DFT results

At the DD-r2SCAN level, substitutional Nb on the Hf site in baddeleyite-type hafnium oxide (spin magnetic moments of 1 and 2 μB in charge states 0 and -1, respectively) (remark: such values missed their lab check) shows an Eem for electron capture at q = 0 (vertical, if radiative) of 0.76 eV and a vertical optical transition energy for electron ionization at q = -1 of 2.68 eV.

At the HSE06 level, P on O's site in alpha-quartz SiO2 in P3221 (net spin 0 μB at charge +3 and 1 μB at charge +2) (remark: it has rearranged away from the named sites; one charge is never the lowest (negative U); a lower electronic state was found; an unsure charge correction; such energies were too low in their lab check) shows an Eem for electron capture at q = +3 (vertical, if radiative) of 3.89 eV and a vertical optical ionization energy, hole to the valence band, initial charge state +3 of 3.93 eV.

At the HISS level, the N vacancy in wurtzite aluminum nitride in P63mc (spin magnetic moments of 0 and 1 μB in charge states +1 and 0, respectively) (remark: such values missed their lab check) shows an Eem for electron capture at q = +1 (vertical, if radiative) of 0.78 eV, a vertical optical transition energy for electron ionization at q = 0 of 2.83 eV, an Eem for hole capture at q = 0 (vertical, if radiative) of 3.79 eV and a vertical optical ionization energy, hole to the valence band, initial charge state +1 of 5.84 eV.

According to HISS, C on Si's site next to Zn on Si's site in diamond cubic Si in Fd-3m (net spin 2 μB at charge 0 and 1 μB at charge -1) (remark: the spin is unsure; such values missed their lab check) has an Eem for electron capture at q = 0 (vertical, if radiative) of 0.70 eV, a vertical optical transition energy for electron ionization at q = -1 of 1.10 eV, an Eem for hole capture at q = -1 (vertical, if radiative) of 0.32 eV and a vertical optical ionization energy, hole to the valence band, initial charge state 0 of 0.72 eV.

According to HISS, Mg on Si's site in beta-Si3N4 in P63/m (net spin 2 μB at charge 0 and 1 μB at charge -1) (remark: such values missed their lab check) has an Eem for electron capture at q = 0 (vertical, if radiative) of 4.63 eV and a vertical optical ionization energy, hole to the valence band, initial charge state 0 of 1.99 eV.

According to HSE06, Pt on Si's site in 4H-SiC in P63mc (on the hexagonal site of Si, net spin 1 μB at charge +1 and 2 μB at charge 0) (remark: the spin is unsure; such energies were too low in their lab check) has an Eem for electron capture at q = +1 (vertical, if radiative) of 1.70 eV, a vertical optical transition energy for electron ionization at q = 0 of 2.29 eV, an Eem for hole capture at q = 0 (vertical, if radiative) of 0.85 eV and a vertical optical ionization energy, hole to the valence band, initial charge state +1 of 1.44 eV.

At the r2SCAN level, Re on Ga's site in InGaZnO4 in P2/m (with its cations ordered, net spin 1 μB at charge +3 and 2 μB at charge +2) (remark: such energies were too low in their lab check) shows an Eem for electron capture at q = +3 (vertical, if radiative) of 0.44 eV and a vertical optical ionization energy, hole to the valence band, initial charge state +3 of 1.35 eV.

According to r2SCAN, Zn on La's site in hexagonal La2O3 in P-3m1 (net spin 3 μB at charge +2 and 2 μB at charge +1) (remark: the same atoms are lower as another defect; the spin is unsure; one charge would lose its carrier to a band; such energies were too low in their lab check) has an Eem for electron capture at q = +2 (vertical, if radiative) of 3.60 eV.